GaAl2P3 (P3m1) was studied in PBEsol, where its lowest optical phonon at the zone centre (negative if imaginary) equals 83.06 cm⁻¹.

Within r²SCAN, orthorhombic nickel germanide (#62) (-1.5% [001] uniaxial strain, lateral dimensions fixed) is found to have a density of states within about 0.2 eV of the Fermi level of 0.253 states/eV per atom, an energy relative to the unstrained cell of 2.025 meV/atom and a uniaxial stress, positive in tension of -3.209 GPa.

Mg4RhPd2Ag (R-3m) (-1.5% biaxial strain in the (11-20) plane) was studied in LDA, where its density of states within about 0.2 eV of the Fermi level equals 0.408 states/eV per atom.

Within PBEsol, Cl4In2Sn (#12) (remark: doubtful) is found to have a mean electronic relative permittivity of 4.639 and a long-wavelength refractive index (mean over directions) of 2.154.